DFT results

compound; space group; system; theory; remark; result
Ag3SbTe4; C2/m; (021) surface; r2SCAN+rVV10; -; surface energy 0.46 J m⁻²
InAlO3; R3m; -; r2SCAN meta-GGA; -; cell volume per atom 10.9 Å3/atom
monoclinic W₃Te₄Se₂; C2/c; -; r2SCAN+rVV10; -; calculated band gap 0.99 eV
CuAlO2; P41212; -; HSE06 hybrid DFT; -; ΔHf -2.05 eV atom⁻¹
cubic Fe₃Ir; Fm-3m; -; r2SCAN meta-GGA; -; "maximum on-site magnetic moment 3.08 Bohr magnetons; μ_0M_s 2.19 T; magnitude of the spin polarisation of the Fermi-level density of states 19 %; energy advantage of parallel spin alignment over the best alternative arrangement 178 meV per magnetic atom"
orthorhombic Ca₂ThB₆C₆(001) surface; Pbam; -; r2SCAN meta-GGA; on (001), C next to Th, H to Ca and Th; r²SCAN co-adsorption energy of adjacent CH₄ fragments -1.39 eV
orthorhombic Al₂CS; Pna2₁; -; r2SCAN meta-GGA; -; "modulus of elasticity in shear 73 GPa; modulus of elasticity 183 GPa"
triclinic Ag₁₅HgCd₈Ge₇BSe₃₂; P1; -; HSEsol; -; total magnetic moment per atom 0.00 μB per atom
rhombohedral NaZr₂B₅; R-3m; -; r2SCAN+rVV10; -; "mean specific surface energy of the Wulff polyhedron 0.89 J m⁻²; fractional area of the dominant set of symmetry-equivalent faces on the Wulff polyhedron 78 %; flatness of the Wulff construction 6.61; elongation of the Wulff shape 1; particle sphericity from the Wulff construction 0.54; formation energy E_f of 5 nm NPs -0.615 eV atom⁻¹"
PdIn7V7O28(SO4); P1; -; r2SCANh; -; total magnetic moment per atom 0.04 μB per atom
triclinic CsRbPbS₃; P-1; -; r2SCAN meta-GGA; -; "crystal density 4.00 g/cm3; E_hull (compound itself excluded from the hull) 52 meV atom⁻¹; atomisation energy per atom 3.11 eV atom⁻¹"
orthorhombic ZnNb₃₅O₃₆(001) surface; Pmmm; -; r2SCAN meta-GGA; -; surface energy 1.04 J m⁻²
Ra3Ge2Si2Se; Ima2; -; r2SCAN+rVV10; -; bulk modulus B0 36 GPa
monoclinic Ni₁₀Mn₃O₁₆; C2/m; -; r2SCAN+U; -; "maximum on-site magnetic moment 2.71 Bohr magnetons; μ_0M_s 0.12 T; energy advantage of parallel spin alignment over the best alternative arrangement -76 meV per magnetic atom"
trigonal ZnCl₂; P-3m1; -; HSE06+D3; -; calculated band gap 5.85 eV
hexagonal Mg₄W₃Mo₂N₁₀H₂; P6₃/mmc; -; DD-RSH-CAM; -; calculated DD-RSH-CAM band gap 0.98 eV